Calculated properties

- ThP2S6 (space group P42/m, tetragonal): TM theoretical band gap 2.7 eV
- VPd2(100) slab (space group Immm, orthorhombic), 9.4 Å film: SevenNet-0 (machine-learned potential) surface energy γ 1.8 J/m2
- Li3Ba2TaN4(001) slab (space group C2/c, monoclinic), 14.4 Å film: PBEsol theoretical band gap 1.7 eV
- Bi2Te3-type In2Te3 (space group R-3m, rhombohedral): r2SCAN+D3(BJ) a 4.269 angstrom, cell length c 29.37 angstrom, density ρ 6.583 g/cc, ⟨dNN⟩ 2.932 angstrom, avg. interlayer spacing 9.789 angstrom; vs measured: a = 4.27, c = 29.65 Å (tetradymite type, high-pressure phase); In2Te3 (cubic, F-43m): density 5.75 g/cm³ (298 K)
- Hg2Zn6S5Se3 (space group P3m1): HSE06 theoretical max. energy gap near EF 0.860 eV, theoretical HOMO-LUMO gap 0.860 eV
- Rb2CaZn2S4 (space group C2/m, monoclinic): HSE06 (remark: doubtful) mh* (harmonic average over directions) 0.854 mₑ
- Al4AsSb3(11-20) slab (space group P3m1, trigonal), 6.4 Å film: LDA theoretical Eg^dir 0.688 eV
- Mg3S2Te (space group Cm): HSE06 density ρ 2.825 g/cc, ⟨dNN⟩ 2.503 angstrom, a 7.235 angstrom, cell length b 12.57 angstrom, cell length c 7.247 angstrom, conventional unit cell angle β 109.2 deg
- Ca2Ag4Al5 (space group Fmmm), Cd substituting for Al (site 3 of 3), 1 in 15: r²SCAN density of states within about 0.4 eV of the Fermi energy 0.302 states/eV per atom
- Cd2Hg2ZnS5(100) slab (space group I-4m2, tetragonal), 4.0 Å film: PBEsol ionisation energy 5.7 eV
- Au2GeSb(11-20) slab (space group R-3m, rhombohedral), 4.0 Å film: r2SCAN+SOC density of states within about 0.2 eV of the Fermi energy 0.399 states/eV per atom
- MnP-type PdSi(110) slab (space group Pnma, orthorhombic), 8.7 Å film: r2SCAN+SOC work function 4.6 eV
- InGa2P3 (space group C2, monoclinic), neutral gallium vacancy (V(Ga)) (site 1 of 2), 36-atom cell, from the pure elements: r²SCAN formation enthalpy 4.9 eV
- NbMo2CrN4 (space group P3m1, trigonal), substitutional antimony impurity at the niobium site (Sb(Nb)), 1 in 4: GAM density of states within about 0.4 eV of the Fermi energy 0.517 states/eV per atom
- InGaPSb (space group Cm, monoclinic), neutral gallium vacancy (V(Ga)) (next to 3 P and 1 Sb), 36-atom cell, from the pure elements: PBEsol formation enthalpy 2.9 eV
- Y3Zr2N4 (space group P-3m1), neutral Zr vacancy, 36-atom cell, from the pure elements: PET-OMat-S (machine-learned potential) formation enthalpy 4.6 eV
- CsAlSe2 (space group C2/c, monoclinic): MACE-MPA-0 (machine-learned potential) volume per atom 36 Å^3/atom
- Fe3Pt5 (space group P2/m, monoclinic), substitutional iridium impurity at the platinum site (Ir(Pt)) (site 4 of 4), 1 in 20: r²SCAN density of states within about 0.4 eV of the Fermi energy 0.635 states/eV per atom, net spin magnetization integrated over the cell 0.069 μB, largest atomic spin magnetic moment 3.397 μB
- RuNbO4 (space group R-3m), neutral Nb vacancy, 24-atom cell, from the pure elements: PET-MAD-S 1.6 (machine-learned potential) formation enthalpy 6.0 eV
- W3Mo(100) slab (space group P4/nmm, tetragonal), 7.9 Å film: HSE06 (remark: doubtful: the cells may differ in a second way, such as a distortion that only some of them made, so their differences needn't come from the stated change) density of states within about 0.2 eV of the Fermi energy 0.648 states/eV per atom
- Sn3GeSi9C (space group Cm): BEEF-vdW (remark: doubtful: it includes the strain energy of another functional's geometry) formation energy from the elements 0.2 eV per atom
- Ni2SeS3, substitutional phosphorus impurity at the selenium site (P(Se)) in a sheet, 1 in 6: PBEsol (remark: doubtful) work function 5.6 eV
- Cu2MnGeSe4 (space group Pmn21, orthorhombic), neutral interstitial fluorine (F(i)), 32-atom cell, from the pure elements: r²SCAN formation enthalpy -2.3 eV
- CsGdTe4(100) slab (space group P4/nbm, tetragonal), 13.5 Å film: PBEsol ionisation energy 4.4 eV